Calculated properties

Compound; Symmetry; Case; Method; Remark; Formation energy [eV]
monoclinic FePd₆Zn₅; C2/m; point defect Pd_Zn[0] (next to 2 Fe, 8 Pd and 2 Zn), supercell size: 24 atoms, reference: pure elements; r2SCAN; -; 0.45
hexagonal ThPtIn; P-62m; point defect Pt_Th[0], supercell size: 27 atoms, reference: pure elements; mBEEF; doubtful: it includes the strain energy of another functional's geometry; 2.39
monoclinic NbWMo₂Se₈; Cm; point defect Se_Mo[0] (site 2 of 2), supercell size: 24 atoms, reference: pure elements; r²SCAN+rVV10; -; 5.10
trigonal SrPtWO₆; P312; point defect Heᵢ[0], supercell size: 27 atoms, reference: pure elements; PBEsol; -; 0.49
orthorhombic MgZn₂S₃; Cmc2₁; point defect Oᵢ[0], supercell size: 48 atoms, reference: pure elements; MS1; doubtful: it includes the strain energy of another functional's geometry; -0.75
trigonal Pd₂NiTe₆; P-31m; point defect V_Pd[0], supercell size: 27 atoms, reference: pure elements; TM; doubtful: it includes the strain energy of another functional's geometry; 1.56
hexagonal Ta₂Nb₄CN₅; P-6m2; point defect Nb_Ta[0], supercell size: 48 atoms, reference: pure elements; r²SCAN+rVV10+SOC; doubtful: it includes the strain energy of another functional's geometry; 0.04
PbGaBO4; Pnma; neutral Ga vacancy, 28-atom cell, from the pure elements; PET-OMat-S (machine-learned potential); -; 8.98
TaNb2MoSe8; Pmm2; neutral Se vacancy (site 3 of 4), 24-atom cell, from the pure elements; r²SCAN+rVV10; -; 2.40
Y3Pd2In3; P31m; neutral Y-on-In antisite, 24-atom cell, from the pure elements; PET-MAD-S 1.6 (machine-learned potential); -; 0.97
HfSn2Pt2S10; P3m1; neutral Cu interstitial, 45-atom cell, from the pure elements; LDA; doubtful: it includes the strain energy of another functional's geometry; 0.23
Ca2YAu3; Cmmm; neutral Ca vacancy, 24-atom cell, from the pure elements; MS-B86bl; doubtful: it includes the strain energy of another functional's geometry; 1.53
NbW4CrN6; P-6m2; neutral N vacancy (next to 6 W), 48-atom cell, from the pure elements; OFR2; "not the ground state; doubtful: it includes the strain energy of another functional's geometry"; 0.56
tetragonal Fe₁₁Co₅; P4/mmm; point defect V_Co[0] (site 1 of 3), 32-atom supercell, Fe-rich conditions; PET-OMat-S (machine-learned potential); -; 1.83
Sc3ZrO6; P21/m; neutral O vacancy (site 4 of 6), 40-atom cell, from the pure elements; SevenNet-0 (machine-learned potential); -; 6.06
Y6ScGaN8; R-3m; neutral Li interstitial, 48-atom cell, from the pure elements; LDA; doubtful: it includes the strain energy of another functional's geometry; 0.74
tetragonal MgSc₂Au; P4/mmm; point defect V_Sc[0], supercell size: 32 atoms, reference: pure elements; r²SCAN+D3(BJ); -; 1.72
orthorhombic Mg₅Y₆Bi; Immm; point defect V_Y[0] (next to 1 Bi, 7 Mg and 6 Y), supercell size: 24 atoms, reference: pure elements; PBEsol; -; 1.46
FrY2F7; Cmmm; neutral F vacancy (site 2 of 3), 30-atom cell, from the pure elements; PBEsol; -; 6.60
monoclinic Mo₃Cu₄Al₄; Cm; point defect V_Al[0] (site 1 of 4), supercell size: 33 atoms, reference: pure elements; PET-OMat-S (machine-learned potential); -; 2.36
hexagonal TiPdGe; P-6m2; point defect Ti_Pd[0], supercell size: 36 atoms, reference: pure elements; PBEsol; -; 1.24
hexagonal SrIn₅; P6/mmm; point defect Sr_In[0] (14-fold site), 36-atom supercell, Sr-rich conditions; HSE06; doubtful: it includes the strain energy of another functional's geometry; -1.37
Ca2Cu3ZnGe4; P-4m2; neutral Ge vacancy (site 3 of 3), 30-atom cell, from the pure elements; PBEsol; -; 2.07
monoclinic YScN₂; C2; point defect V_N[0] (site 1 of 3), supercell size: 36 atoms, reference: pure elements; HSE06; doubtful: it includes the strain energy of another functional's geometry; 3.57
monoclinic SnHfNb₂S₈; P2/m; point defect Sn_Nb[0] (site 1 of 2), supercell size: 24 atoms, reference: pure elements; rev-vdW-DF2; doubtful: it includes the strain energy of another functional's geometry; 2.38
hexagonal Ca₂MgZn₃; P6₃/mmc; point defect V_Mg[0], supercell size: 36 atoms, reference: pure elements; r2SCAN; -; 1.26
rhombohedral InGa₃P₂Sb₂; R3m; point defect Ga_P[0] (site 2 of 2), supercell size: 32 atoms, reference: pure elements; r2SCAN; -; 1.61
hexagonal Mg₃Ga; P-6m2; point defect V_Ga[0], 48-atom supercell, Mg-rich conditions; r2SCAN; doubtful; 0.13
cubic MgTiPtPd; F-43m; point defect Pt_Pd[0], supercell size: 32 atoms, reference: pure elements; PBEsol; -; -0.39
TaW2Mo; Pmmm; neutral W vacancy (next to 4 Ta and 4 W), 32-atom cell, from the pure elements; BEEF-vdW; doubtful: it includes the strain energy of another functional's geometry; 3.79
orthorhombic Mg₁₄NiSn; Amm2; point defect V_Mg[0] (site 1 of 7), supercell size: 32 atoms, reference: pure elements; HSE06; doubtful: it includes the strain energy of another functional's geometry; 0.77
tetragonal Ti₃PtO; I4/mcm; point defect V_Ti[0] (14-fold site), supercell size: 40 atoms, reference: pure elements; HSE06; doubtful: it includes the strain energy of another functional's geometry; 0.84